DFT results

r²SCAN gives an O atom (bonded to 3 Ga; to 3 Ga and 1 Zn without the defect; 3.71 Å from the defect) at an O vacancy holding two H (charge +2; as one H on metal and a hydroxyl; the missing O was bonded to 2 Ga and 1 Zn; nearest metals Ga at 1.8 Å, Zn at 1.9 Å, Ga at 2.4 Å, In at 2.8 Å and Zn at 3.6 Å) in melt-quenched amorphous InGaZnO₄ (quench rate 270 K/ps) (remark: not checked against measurements; a learned potential made the glass; includes a lasting rearrangement of the glass; without the cell's charged background, about 0.2 eV higher per unit of positive charge; with the core hole its sign may differ) an O 1s binding energy shift in the initial-state approximation, relative to the O mean in the pristine film of 0.37 eV and an initial-state O 1s core-level shift (CLS) from the same atom's binding energy in the pristine structure of 0.17 eV.